DFT results

tetragonal ScTi2PtN (I4/mcm, no. 140), neutral Pt vacancy defect (VPt), 30 atoms per supercell, pure elements as reference by r²SCAN+SOC (remark: doubtful: it includes the strain energy of another functional's geometry) -> formation energy E_f 4.53 eV
hexagonal KMnCO3F (P-6c2, no. 188), neutral K vacancy defect (VK), 42 atoms per supercell, pure elements as reference by HSE06 hybrid DFT (remark: not the ground state; doubtful: it includes the strain energy of another functional's geometry) -> formation energy E_f 4.25 eV